| Compound | Symmetry | System | Method | Remark | DOS at EF [states/(eV atom)] |
|---|---|---|---|---|---|
| Al₃Os₂ | I4/mmm, tetragonal | isolated [110] nanowire with a diameter of 0.99 nm, made, 25-atom Al₁₅Os₁₀ repeat unit | PBEsol on rescaled r2SCAN geometries | partly reconstructed from the ideal cut; functionals differ widely on its moments | 0.754 |
| ScAl | Pm-3m | free-standing 0.49 nm thick (111) film, 5 atomic layers, both faces Al-terminated | PBEsol on rescaled r2SCAN geometries | partly reconstructed from the ideal cut; functionals differ widely on its moments | 0.967 |
| Al3Sc | Pm-3m | randomly placed Cu atoms on Al sites, 5.8 per 100 lattice sites, or 8% of the Al sites | GGA-PBEsol | - | 0.33 |
| Cu | Fm-3m | randomly placed Mo atoms on Cu sites, 12.0 per 100 lattice sites, begun with parallel moments | r2SCAN on PBEsol geometries | this functional tends to overestimate metals' moments; relaxed without spin | 0.46 |
| Al₃Ru₂ | I4/mmm, tetragonal | Cl randomly substituted for Al, 6.0 defects per 100 lattice sites, i.e. 10% of the Al sublattice | r2SCAN on PBEsol geometries | - | 0.20 |
| Al3Zr | I4/mmm | free-standing 0.79 nm diameter [110] nanowire, D023 structure, 16 atoms per repeat, as Al12Zr4 | r²SCAN | magnetic here, unlike the bulk, perhaps spuriously; another spin state competes | 0.443 |
| aluminum (Al) | Fm-3m, cubic | Sb randomly substituted for Al, 2.9 defects per 100 lattice sites | GGA-PBEsol | - | 0.41 |
| palladium monosilicide (PdSi) | Pnma, orthorhombic | isolated [100] nanowire with a diameter of 0.73 nm, made, 16-atom Pd₈Si₈ repeat unit | PBEsol + non-self-consistent spin-orbit coupling on rescaled r2SCAN geometries | partly reconstructed from the ideal cut | 0.541 |